Calculated properties

We ran DD-PBE0 on O interstitial in amorphous Ga-Zn-O (Ga:Zn = 5:1) (averaged over sites) (remark: a learned potential made the glass; not checked against measurements, and a related check on crystals missed) and found that its trap depth E_c − E_t (2-/0) is 2.24 eV and its trap level E_t − E_v (2-/0) is 2.48 eV.

We ran HISS on two H atoms trapped in an O vacancy in low-density amorphous InGaZnO4 (ρ = 4.75 g/cm³) (averaged over sites) (remark: a learned potential made the glass; not checked against measurements) and found that its trap depth E_c − E_t (0/2+) is 0.21 eV and its thermodynamic transition level ε(+2/0) measured downwards from the CBM, after any downhill hop in each charge state is 0.16 eV.

When H interstitial in amorphous In-Hf-O (In:Hf = 5:1) (mean value over samples) is calculated with HSE06 (relaxed in HSE06) (remark: a learned potential made the glass; not checked against measurements; the RPA puts such levels lower in energy; some of its traps are shallow in r2SCAN, and may ionise in a larger cell), the energy separation E_C − E_T for the +1/-1 transition between the lowest-energy sites of the two charge states is -0.57 eV.

When F occupying the oxygen site in amorphous 1:4:1 In-Ga-Zn oxide (3-fold O site, pre-defect bonds to Ga of 1.81/1.93/1.94 Å) is calculated with DD-PBE0 (remark: a learned potential made the glass; not checked against measurements; one site in one model; one of its charges may have a lower form; the ion has left its site, so it's more like an interstitial near a neutral vacancy), the trap depth E_c − E_t (-/+) is -0.05 eV.

When interstitial H in amorphous In2O3 (in cells of 150 atoms) (150-atom model no. 2) is calculated with DFT-r2SCAN (remark: a learned potential made the glass; not checked against measurements; the RPA puts such levels lower in energy; the trap may ionise in a larger cell), the energy separation E_C − E_T for the +1/-1 transition between the lowest-energy sites of the two charge states is -1.49 eV.

We ran DFT-HSE06 on V_O in a-Al-Sn-Zn-O (Al:Sn:Zn = 1:2:4) (average of 3 sites, O surrounded by 2 Sn + 1 Zn) (remark: a learned potential made the glass; not checked against measurements; the RPA puts such levels lower in energy) and found that its trap depth E_c − E_t (0/2+) is 0.46 eV, its thermodynamic transition level ε(+2/0) measured downwards from the CBM, after any downhill hop in each charge state is 0.21 eV and its (+2/0) level depth below E_C, both charge states fixed at one site is 0.69 eV.

We ran DD-PBE0 on amorphous indium zinc oxide (1:2 In:Zn) with one O replaced by N (originally fourfold-coordinated O site, 2.00 Å to Zn, 2.08 Å to In, 2.09 Å to Zn, 2.09 Å to In) (remark: a learned potential made the glass; not checked against measurements, and a related check on crystals missed; a single hole may be bound too weakly; one site in one model; may include the glass's own relaxation; includes a lasting rearrangement of the glass) and found that its trap depth E_c − E_t (0/+) is -0.02 eV and its trap level E_t − E_v (0/+) is 2.80 eV.

When an interstitial O2 molecule in amorphous In-Ga oxide (In:Ga = 3:1) (at a site beside a void where it rests at charge 0 as a triplet O2 molecule, with O bonded to no metal, and O bonded to no metal) is calculated with DD-PBE0 (remark: a learned potential made the glass; not checked against measurements, and a related check on crystals missed; one site in one model), the trap depth E_c − E_t (2-/0) is 0.62 eV, the trap depth E_c − E_t (-/0) is 0.74 eV and the trap depth E_c − E_t (2-/-) is 0.50 eV.

When amorphous indium zinc oxide (2:1 In:Zn) with one O replaced by F (3-fold O site, pre-defect bonds to In of 2.05/2.11/2.13 Å) is calculated with DD-PBE0 (remark: a learned potential made the glass; not checked against measurements; one site in one model; one of its charges may have a lower form; includes a lasting rearrangement of the glass), the trap depth E_c − E_t (-/+) is -0.31 eV.

When V_O in a-In-Hf-Zn-O (In:Hf:Zn = 3:1:2) (averaged over sites) is calculated with HSE06 (relaxed in HSE06) (remark: a learned potential made the glass; not checked against measurements; the RPA puts such levels lower in energy; some of its traps are shallow in r2SCAN, and may ionise in a larger cell; leaves out sites that trap nothing; at some sites another trap is over 1 eV lower), the trap depth E_c − E_t (0/2+) is -0.27 eV and the (+2/0) level depth below E_C, both charge states fixed at one site is 0.13 eV.

We ran DD-PBE0 on O interstitial in amorphous In-Ga-O (In:Ga = 1:5) (at a site where it rests at charge 0 as a peroxide ion, with O bonded to Ga at 1.86 Å, Ga at 2.35 Å, and O bonded to Ga at 2.04 Å, Ga at 2.19 Å, In at 2.32 Å) (remark: a learned potential made the glass; not checked against measurements, and a related check on crystals missed; a single hole may be bound too weakly; one site in one model; includes a lasting rearrangement of the glass) and found that its trap depth E_c − E_t (-/0) is 1.44 eV, its trap depth E_c − E_t (2-/-) is 2.33 eV, its trap level E_t − E_v (-/0) is 3.02 eV and its trap level E_t − E_v (2-/-) is 2.12 eV.

We ran DFT-HSE06 on Cl on O's site in amorphous Ga-Zn oxide (Ga:Zn = 1:1) (at an O site originally bonded to Ga at 1.84 Å, Ga at 1.89 Å, Zn at 1.91 Å) (remark: a learned potential made the glass; not checked against measurements; one site in one model; one of its charges may have a lower form; includes a lasting rearrangement of the glass) and found that its trap depth E_c − E_t (-/+) is 0.06 eV.